Computed values

Calculations on tetragonal TiNi3Al4 (I4/mmm, no. 139) with r2SCAN meta-GGA yield a cell length a of 3.894 angstrom, a lattice constant c of 13.72 angstrom, a D_calc of 5.298 g/cm^3, a mean nearest-neighbour (NN) spacing of 2.470 angstrom and a shortest interatomic contact of 2.393 angstrom.

With GGA-PBEsol, we obtain for gallium substituting for cobalt (next to 6 Co and 6 Cu) in rhombohedral Co2Pt3Cu3 (R3m, no. 160) (25% Ga-doped) a cell length a of 2.668 angstrom, a lattice constant c of 50.89 angstrom, an average distance from the dopant site to its 12 nearest neighbors of 2.626 angstrom and an atomic volume change ΔΩ/Ω0 of 1.681 %.

Calculations on sulfur substituting for phosphorus (4-fold site) in hexagonal Ca2AgZn2P3 (P63/mmc, no. 194) (substitution level 1/18) with r2SCAN meta-GGA yield a cell length a of 4.177 angstrom, a lattice constant c of 21.14 angstrom, an average distance from the dopant site to its 4 nearest neighbors of 2.662 angstrom and an atomic volume change ΔΩ/Ω0 of 0.126 %.

Calculations on Cu2CoSnSe4 (I-42m) with r2SCAN meta-GGA yield a cell length a of 5.661 angstrom and a lattice constant c of 11.28 angstrom. As measured, it has a = 5.668 Å (tetragonal).